Computed values

r2SCAN predicts that TiTa2Rh (P4mm, tetragonal) has an electrons per atom (filled shells, Ti 3d) of 2.8, a band centre from the Fermi level (filled shells, Ti 3d) of -1.71 eV, an electrons per atom (filled shells, Ta 5d) of 4.0, a band centre from the Fermi level (filled shells, Ta 5d) of -2.28 eV, an electrons per atom (filled shells, Rh 4d) of 8.3 and a band centre from the Fermi level (filled shells, Rh 4d) of -3.43 eV.
r2SCAN predicts that ScIn2Ga (P4/mmm, tetragonal) has a plasma frequency of 6.18 eV, a rms Fermi velocity of 8.25 ×10⁵ m/s, a resistivity times mean free path of 11.6 ×10⁻¹⁶ Ω m², a lowest plasma frequency of 5.68 eV, a highest plasma frequency of 6.41 eV and a resistivity times mean free path along best axis of 10.9 ×10⁻¹⁶ Ω m².